Simulation summary

| formula | space group | case | method | remark | result |
|---|---|---|---|---|---|
| Ru2Ir9Co | P4/mmm | +1% biaxial strain in the (100) plane, other dimensions held | PBEsol | doubtful | largest spin moment on one atom 0.759 μB |
| RhPd$_{3}$ | Pmmn, #59 | - | PBEsol | - | volume 14.4 Å³/atom |
| hexagonal Ni$_{3}$N | - | +1% strain along the [1-100] axis, no transverse cell relaxation | r2SCAN | - | density of states within about 0.2 eV of the Fermi level 0.576 states/eV per atom; energy relative to the unstrained cell 0.946 meV/atom; uniaxial stress, positive in tension 3.050 GPa |
| Mn$_{2}$PtAl$_{3}$ | Pmmm, #47 | 90° spin-spiral state | HSE06 | - | density of states within about 0.4 eV of the Fermi level 0.301 states/eV per atom; largest spin moment on one atom 3.319 μB |